Calculated properties

The reaction MoOF4 → MoOF3* + F* at a full inhibitor layer of aniline (bound by aniline → C6H6N* + ½ H2; 2.6 per nm²), less one molecule per cell, on bare molybdenum(110) (surface cell area 1.54 nm²) was studied in r2SCAN+rVV10 (remark: not checked against measurements), where its adsorbed-product state energy with respect to the isolated reactants equals -5.07 eV. CNH* → NH* + C* on Si-terminated NiSi2(111) was studied in RPBE//rev-vdW-DF2 (remark: not checked against measurements), where its energy of reaction with all species adsorbed separately equals 0.92 eV. Within optB88-vdW//rev-vdW-DF2, the reaction CNH* → NH* + C* on Ni/Si-terminated NiSi(010) (axes b < a < c) (remark: not checked against measurements) is found to have an energy of reaction with all species adsorbed separately of -0.79 eV. Within optB88-vdW//rev-vdW-DF2, the reaction CH3C(O)CHC(O)CHO* + O* → CH3C(O)CHC(O)CO* + OH* on Cu(111) (remark: not checked against measurements) is found to have an energy of reaction with all species adsorbed separately of -0.10 eV. Within rev-vdW-DF2, Ti(NH2)(HF)F3* formation from Ti(NH3)F4* on N/Ti-terminated TiN(100) (remark: this method puts whole depositions too far uphill) is found to have an energy of reaction with all species adsorbed separately of 1.30 eV. the reaction RuCp2* → Ru(Cp)* + (Cp)* on Ru/Si-terminated CsCl-type RuSi(110) was studied in optB88-vdW//rev-vdW-DF2 (remark: this method puts whole depositions too far uphill), where its energy of reaction with all species adsorbed separately equals -0.81 eV. The reaction Zn (adatom) + Ga (top layer) → Zn (top layer) + Ga (adatom) (an adatom's exchange into the top layer) on adsorbate-free GaP(110) (1.25 nm² supercell) was studied in ωB97M-V//r2SCAN+rVV10 (remark: not checked against measurements), where its reaction energy (negative = exothermic) equals 0.11 eV and its reaction energy to the product at the most stable site found equals -0.23 eV. Within r2SCAN+rVV10//rev-vdW-DF2, the formation of 2 carbon adatoms from surface-bound C2 on the tungsten (110) face (remark: not checked against measurements) is found to have an energy of reaction with all species adsorbed separately of 0.07 eV. Within rev-vdW-DF2, the reaction Ir(EtCp)(chd)* → Ir(EtCp)* + chd* on Ir(111) (chd: 1,3-cyclohexadiene) (remark: this method puts whole depositions too far uphill) is found to have an energy of reaction with all species adsorbed separately of -3.08 eV. Within rev-vdW-DF2, the reaction CoCp(CO)2* → Co(CO)2* + (Cp)* on Co/Si-terminated CoSi2(110) (remark: this method puts whole depositions too far uphill) is found to have an energy of reaction with all species adsorbed separately of -0.62 eV. the reaction Ru(PhEt)(chd)* → Ru(cyclo[CH2CHCHCHCHCH])(PhEt)* + H* on Ru(10-15) (PhEt: ethylbenzene, chd: 1,3-cyclohexadiene) was studied in optB88-vdW//rev-vdW-DF2 (remark: this method puts whole depositions too far uphill; a bond is so stretched that an adsorbate may be little more than its pieces), where its energy of reaction with all species adsorbed separately equals -0.32 eV. Within optB88-vdW//rev-vdW-DF2, the reaction Al(CH3CH(CH2)CH3)(CH2CHCH2)* → Al(CH2CHCH2)* + CH3CH(CH2)CH3* on Al/Rh-terminated RhAl(110) (remark: this method puts whole depositions too far uphill) is found to have an energy of reaction with all species adsorbed separately of 0.50 eV. Within optB88-vdW//rev-vdW-DF2, scission of surface-bound CH3C(CH)CH into surface-bound CH3CCH and CH on the Al/Ir termination of IrAl(110) (remark: not checked against measurements) is found to have an energy of reaction with all species adsorbed separately of 0.21 eV. The etch step (*Si)SiF3 → *SiF + SiF2(g) (SiF2 leaving; once the site has reacted with 2 HF) on mono-H-terminated Si(100)-(2×1) (one H bonded to each dimer atom) (1.18 nm² supercell) was studied in ωB97M-V//r2SCAN+rVV10 (remark: not checked against measurements), where its energy change of the surface reaction up to the adsorbed products, without desorption equals 1.54 eV. Within HSE06-D3(BJ)//r2SCAN+rVV10, the reaction Mo(C6H6)(C6H6·H)* + H2 → Mo(C6H6·H)(H2)* + C6H6 (with further changes of bonds, with the co-reactant's H-H bond parted) on amorphous SiO2 with 4.1 OH per nm², carrying the product of O-H* + Mo(C6H6)2 → O-Mo(C6H6)(C6H6·H)* (1.45 nm² cell) (remark: not checked against measurements; one patch of a glass that a learned potential made; other bonds change too; the precursor's own reaction is doubtful; the slab has a lower form) is found to have a reaction energy between isolated reactants and isolated products of 0.98 eV. Within optB88-vdW//r2SCAN+rVV10, the reaction O-H* + MoCp2H2 → O-MoH2(C5H5)* + CpH (MoCp2H2 = bis(cyclopentadienyl)dihydridomolybdenum) at a full inhibitor layer of acetic acid (bound by AcOH + OH* → C2H3O2* + H2O; 5.4 per nm²), less one molecule per cell, on amorphous Al2O3 with 7.2 OH/nm² (surface cell area 1.11 nm²) (remark: not checked against measurements; one patch of a glass that a learned potential made; the reference layer relaxed to a lower form; the separated products may be too high; the slab has a lower form) is found to have a reaction energy between isolated reactants and isolated products of 1.26 eV. Within r2SCAN+rVV10//rev-vdW-DF2, H elimination from cyclo[CH2CH2CHCHCH]* to give CpH* and H* over Si-terminated NbSi2(10-12) (remark: not checked against measurements) is found to have an energy of reaction with all species adsorbed separately of 0.05 eV. SiIOCH3(a) → CH3O(a) + SiI(a) at the Si-terminated TaSi2(10-12) surface was studied in optB88-vdW//rev-vdW-DF2 (remark: not checked against measurements; a pose with a barely broken bond is lower), where its energy of reaction with all species adsorbed separately equals -0.53 eV. The etch step Br2(g) → 2 Br (each on 1 Ni) (Br2 breaking its Br-Br bond) on bare NiO(100) surface (1.38 nm² supercell) was studied in HSE06-D3(BJ)//r2SCAN+rVV10 (remark: not checked against measurements; a structure isn't fully relaxed; no Hubbard U), where its energy of the product relative to the separated reactants equals -0.56 eV. The reaction OH* + triazole → C2H2N3* + H2O (triazole = 1,2,4-triazole) on amorphous HfO2 with 6.7 OH per nm² (1.19 nm² cell) was studied in optB88-vdW//r2SCAN+rVV10 (remark: not checked against measurements; one patch of a glass that a learned potential made), where its adsorbed-product state energy with respect to the isolated reactants equals -0.81 eV, its reaction energy between isolated reactants and isolated products equals -0.11 eV and its gaseous product desorption energy equals 0.70 eV. Within rev-vdW-DF2//r2SCAN+rVV10, the reaction N-H* + GeH4 → N-GeH3* + H2 on amorphous Si2N2O (1.7 NH2/nm², 3.4 OH/nm², 3.4 NH/nm²) (surface cell area 1.18 nm²) (remark: not checked against measurements; its edge-sharing tetrahedra may be unusually reactive; one patch of a glass that a learned potential made; the slab has a lower form) is found to have an adsorbed-product state energy with respect to the isolated reactants of 0.02 eV, a reaction energy between isolated reactants and isolated products of 0.07 eV and a gaseous product desorption energy of 0.05 eV. Within rev-vdW-DF2, cleavage of hydrogen from surface-bound H2O, with OH and H both staying adsorbed, on θ-CuAl2(001) terminated by aluminum (remark: not checked against measurements) is found to have an energy of reaction with all species adsorbed separately of -0.99 eV. Within RPBE//rev-vdW-DF2, Al(CH3)I* → AlI* + CH3* on the Al-terminated γ-TiAl (110) surface (remark: this method puts whole depositions too far uphill) is found to have an energy of reaction with all species adsorbed separately of 0.26 eV. Within rev-vdW-DF2 on r2SCAN+rVV10 geometries, the reaction Si-CH3 + H2O → Si-OH + CH4 of one molecule with one Si-CH3 bond in organosilicate glass (SiCOH) with CH3/Si = 1 (Si22C22O33H66 model) (one representative site, d(Si–C) = 1.84 Å, attacked Si bound to 3 O + 1 C, leaving C to 3 H + 1 Si, ∠Si–C–X = 111°, 111°, 111°) (remark: the same calculation in r2SCAN+rVV10 missed its lab check on reaction energies; the glass is a bond-switching model) is found to have an energy of reaction (referenced to the free gas and pristine glass, with the byproduct desorbed to the gas phase, negative when favorable) of -1.12 eV. The reaction O-H* + HfCl4 → O-HfCl3* + HCl at a full inhibitor layer of aniline (bound by aniline + OH* → C6H6N* + H2O; 3.6 per nm²) on native cobalt oxide, modelled as wurtzite CoO(0001) with 5.7 bridging OH/nm² (surface cell area 1.40 nm²) was studied in rev-vdW-DF2//r2SCAN+rVV10 (remark: not checked against measurements; this method nearly closes the oxide's gap), where its reaction energy between isolated reactants and isolated products equals -1.37 eV. Within r2SCAN+rVV10//rev-vdW-DF2, the elementary step MoO(NH3)Cl2* → MoO(NH3)Cl* + Cl* on β-Mo2N(001) (Mo/N termination) (remark: this method puts whole depositions too far uphill) is found to have an energy of reaction with all species adsorbed separately of -0.38 eV. the elementary step AlH2I* → AlHI* + H* at the Al/Sc-terminated (111) surface of Al3Sc was studied in optB88-vdW//rev-vdW-DF2 (remark: this method puts whole depositions too far uphill), where its energy of reaction with all species adsorbed separately equals -0.39 eV. The reaction C2H3O2* + H2 → AcOH + H* at a full inhibitor layer of acetic acid (bound by AcOH + OH* → C2H3O2* + H2O; 4.5 per nm²) on hydroxylated ZrO2(-111) in the monoclinic phase, with 4.5 bridging OH/nm² (surface cell area 1.33 nm²) was studied in rev-vdW-DF2//r2SCAN+rVV10 (remark: r2SCAN+rVV10 missed its lab check on layers' densities and losses), where its adsorbed-product state energy with respect to the isolated reactants equals 0.92 eV, its reaction energy between isolated reactants and isolated products equals 2.12 eV and its gaseous product desorption energy equals 1.20 eV. The reaction [C5H7O2]* + Mo(cht)(CO)3 → [C5H7O2]Mo(cht)(CO)2* + CO (Mo(cht)(CO)3 = tricarbonyl(cycloheptatriene)molybdenum) at a full inhibitor layer of acetylacetone (enol) (bound by Hacac + NH2* → C5H7O2* + NH3; 3.4 per nm²) on amorphous Si3N4 with 4.3 NH2 and 4.3 NH per nm² (1.16 nm² cell) was studied in HSE06-D3(BJ)//r2SCAN+rVV10 (remark: not checked against measurements; its edge-sharing tetrahedra may be unusually reactive; one patch of a glass that a learned potential made; the slab has a lower form), where its adsorbed-product state energy with respect to the isolated reactants equals 0.38 eV and its reaction energy between isolated reactants and isolated products equals 0.57 eV. the reaction NH2* → NH* + H* on Si/Ti-terminated C54-TiSi2(131) (axes a < b < c) was studied in r2SCAN+rVV10//rev-vdW-DF2 (remark: not checked against measurements), where its energy of reaction with all species adsorbed separately equals -0.41 eV. Within r2SCAN+rVV10//rev-vdW-DF2, the reaction SiN* → N* + Si* on Rh(211) (remark: not checked against measurements; the slab's lower magnetic state isn't used) is found to have an energy of reaction with all species adsorbed separately of -0.66 eV. Within r2SCAN on r2SCAN+rVV10 geometries, the reaction Ta-O + H2O → Ta-OH + H-O of one molecule with one Ta-O bond in Ta2O5 (amorphous) (scissile bond of 1.92 Å chosen to give a low-energy product, attacked Ta center 6-fold coordinated by O, departing O 2-fold by Ta with a bond angle of 143°) (remark: the same calculation in r2SCAN+rVV10 missed its lab check on reaction energies; a learned potential made the glass; other bonds change too; the search is unsure in glasses with a metal; the attacked bond doesn't fully break) is found to have a reaction energy relative to the gas-phase molecule and the pristine glass (negative = exothermic) of -1.09 eV.